First-principles data

Within SCAN, Ga1 O4 Tl1 Zn1 in No. 160 is found to have a hole effective mass (harmonic mean over directions) of 0.842 m₀.